First-principles data

HSE06 with spin–orbit coupling predicts that p-type conduction in Bi₂Ge₃Te₆ (R3̄m, #166) has a (S²σ/τ)_max at room temperature of 40 ×10¹⁰ W/(m K² s), a (S²σ/τ)_max at T = 600 K of 67 ×10¹⁰ W/(m K² s) and a (S²σ/τ)_max at T = 900 K of 80 ×10¹⁰ W/(m K² s).

r²SCAN with spin–orbit coupling gives electron carriers in Ba₃YInS₆ (R3̄c, #167) a (S²σ/τ)_max at room temperature of 12 ×10¹⁰ W/(m K² s), a (S²σ/τ)_max at T = 600 K of 23 ×10¹⁰ W/(m K² s) and a (S²σ/τ)_max at T = 900 K of 28 ×10¹⁰ W/(m K² s).

r²SCAN with spin–orbit coupling gives p-type conduction in Bi₄SnS₇ (P3̄m1, #164) (remark: The undoped crystal's own electrons and holes change the coefficient by 10 μV/K or more up to 10¹⁸ per cm³ at 300 K, up to 10²⁰ at 600 K and up to 10²⁰ at 900 K, and the second set's often at heavier doping and lower temperature too. Those values, of which some even have their sign reversed, hang on the gap, and on giving electrons and holes the same relaxation time. r2SCAN usually makes a gap too narrow. HSE06 gives these bands a gap of 0.50 eV) a (S²σ/τ)_max at room temperature of 21 ×10¹⁰ W/(m K² s), a (S²σ/τ)_max at T = 600 K of 23 ×10¹⁰ W/(m K² s) and a (S²σ/τ)_max at T = 900 K of 18 ×10¹⁰ W/(m K² s).

HSE06 with spin–orbit coupling predicts that p-type conduction in scandium zirconate (P1, #1) (remark: The holes are so heavy that they may hop rather than move in bands, which the calculation assumes) has a (S²σ/τ)_max at room temperature of 9.7 ×10¹⁰ W/(m K² s), a (S²σ/τ)_max at T = 600 K of 12 ×10¹⁰ W/(m K² s) and a (S²σ/τ)_max at T = 900 K of 13 ×10¹⁰ W/(m K² s).

HSE06 with spin–orbit coupling predicts that holes in ZnZrO3 (R-3c) has a (S²σ/τ)_max at room temperature of 20 ×10¹⁰ W/(m K² s), a (S²σ/τ)_max at T = 600 K of 52 ×10¹⁰ W/(m K² s) and a (S²σ/τ)_max at T = 900 K of 70 ×10¹⁰ W/(m K² s).

r²SCAN with spin–orbit coupling predicts that p-type conduction in ordered ZnSe₀.₂S₀.₈ (P3m1, #156) has a (S²σ/τ)_max at room temperature of 2.3 ×10¹⁰ W/(m K² s), a (S²σ/τ)_max at T = 600 K of 7.8 ×10¹⁰ W/(m K² s) and a (S²σ/τ)_max at T = 900 K of 14 ×10¹⁰ W/(m K² s).

HSE06 with spin–orbit coupling gives p-type conduction in Bi₃InS₆ (R3m, #160) a highest power factor normalised by the relaxation time at room temperature with a Seebeck coefficient of magnitude no less than 100 microvolts per K of 3.5 ×10¹⁰ W/(m K² s).

r²SCAN with spin–orbit coupling predicts that p-type conduction in CaYCuS₃ (Cmcm, #63) has a highest power factor normalised by the relaxation time at room temperature with a Seebeck coefficient of magnitude no less than 100 microvolts per K of 10 ×10¹⁰ W/(m K² s).

r²SCAN with spin–orbit coupling gives electron carriers in In₃SbS₆ (P2₁/m, #11) a (S²σ/τ)_max at T = 900 K of 40 ×10¹⁰ W/(m K² s).

HSE06 with spin–orbit coupling predicts that holes in NaAlP2O7 (P21/c) has a (S²σ/τ)_max at T = 600 K of 13 ×10¹⁰ W/(m K² s) and a (S²σ/τ)_max at T = 900 K of 14 ×10¹⁰ W/(m K² s).

r²SCAN with spin–orbit coupling predicts that electron carriers in Ba₃Sn₂ (P4₃2₁2, #96) (remark: The undoped crystal's own electrons and holes change the coefficient by 10 μV/K or more up to 10¹⁹ per cm³ at 600 K and up to 10²⁰ at 900 K, and the second set's often at heavier doping and lower temperature too. Those values hang on the gap, and on giving electrons and holes the same relaxation time. r2SCAN usually makes a gap too narrow. HSE06 gives these bands a gap of 0.71 eV) has a (S²σ/τ)_max at room temperature of 8.9 ×10¹⁰ W/(m K² s), a (S²σ/τ)_max at T = 600 K of 13 ×10¹⁰ W/(m K² s) and a (S²σ/τ)_max at T = 900 K of 16 ×10¹⁰ W/(m K² s).

HSE06 with spin–orbit coupling predicts that p-type conduction in Ca₆SnO₈ (Fm3̄m, #225) has a (S²σ/τ)_max at room temperature of 30 ×10¹⁰ W/(m K² s), a (S²σ/τ)_max at T = 600 K of 44 ×10¹⁰ W/(m K² s) and a (S²σ/τ)_max at T = 900 K of 44 ×10¹⁰ W/(m K² s).

HSE06 with spin–orbit coupling predicts that p-type conduction in AgZnAlF₆ (P3̄1c, #163) (remark: The holes are so heavy that they may hop rather than move in bands, which the calculation assumes) has a (S²σ/τ)_max at room temperature of 19 ×10¹⁰ W/(m K² s).

HSE06 with spin–orbit coupling predicts that p-type conduction in Cu₂HgSiSe₄ (I4̄2m, #121) has a highest power factor normalised by the relaxation time at room temperature with a Seebeck coefficient of magnitude no less than 100 microvolts per K of 8.5 ×10¹⁰ W/(m K² s).

r²SCAN with spin–orbit coupling gives electron carriers in Sr₃(BO₃)As (P6₃/mmc, #194) a (S²σ/τ)_max at room temperature of 11 ×10¹⁰ W/(m K² s).

HSE06 with spin–orbit coupling predicts that p-type conduction in perovskite strontium hafnium sulfide (Pnma, #62) has a highest power factor normalised by the relaxation time at 600 K with a Seebeck coefficient of magnitude no less than 100 microvolts per K of 16 ×10¹⁰ W/(m K² s).

HSE06 with spin–orbit coupling gives electron carriers in tungsten sulfoselenide (P3̄m1, #164) a (S²σ/τ)_max at room temperature of 8.9 ×10¹⁰ W/(m K² s), a (S²σ/τ)_max at T = 600 K of 18 ×10¹⁰ W/(m K² s) and a (S²σ/τ)_max at T = 900 K of 28 ×10¹⁰ W/(m K² s).

r²SCAN with spin–orbit coupling gives electrons in B2S3 (P21/c) a (S²σ/τ)_max at room temperature of 5.1 ×10¹⁰ W/(m K² s), a (S²σ/τ)_max at T = 600 K of 11 ×10¹⁰ W/(m K² s) and a (S²σ/τ)_max at T = 900 K of 15 ×10¹⁰ W/(m K² s).

HSE06 with spin–orbit coupling predicts that holes in Sr6TiO8 (Fm-3m) has a (S²σ/τ)_max at room temperature of 40 ×10¹⁰ W/(m K² s), a (S²σ/τ)_max at T = 600 K of 53 ×10¹⁰ W/(m K² s) and a (S²σ/τ)_max at T = 900 K of 53 ×10¹⁰ W/(m K² s).

r²SCAN with spin–orbit coupling gives p-type conduction in lanthanum indate (P6₃/mmc, #194) a (S²σ/τ)_max at T = 600 K of 47 ×10¹⁰ W/(m K² s) and a (S²σ/τ)_max at T = 900 K of 49 ×10¹⁰ W/(m K² s).

HSE06 with spin–orbit coupling predicts that electron carriers in Mg₄V₂O₉ (P3̄c1, #165) (remark: The electrons are so heavy that they may hop rather than move in bands, which the calculation assumes) has a (S²σ/τ)_max at room temperature of 18 ×10¹⁰ W/(m K² s), a (S²σ/τ)_max at T = 600 K of 21 ×10¹⁰ W/(m K² s) and a (S²σ/τ)_max at T = 900 K of 21 ×10¹⁰ W/(m K² s).

HSE06 with spin–orbit coupling gives p-type conduction in Ag₃AsSe₄ (I4̄2m, #121) a (S²σ/τ)_max at room temperature of 15 ×10¹⁰ W/(m K² s), a (S²σ/τ)_max at T = 600 K of 45 ×10¹⁰ W/(m K² s) and a (S²σ/τ)_max at T = 900 K of 67 ×10¹⁰ W/(m K² s).

HSE06 with spin–orbit coupling gives p-type conduction in ordered Hg₀.₂Cd₀.₈S (R3m, #160) a (S²σ/τ)_max at room temperature of 6.3 ×10¹⁰ W/(m K² s), a (S²σ/τ)_max at T = 600 K of 14 ×10¹⁰ W/(m K² s) and a (S²σ/τ)_max at T = 900 K of 27 ×10¹⁰ W/(m K² s).

r²SCAN with spin–orbit coupling gives electron carriers in cubic Zn₂Ti₃O₈ a (S²σ/τ)_max at T = 900 K of 14 ×10¹⁰ W/(m K² s).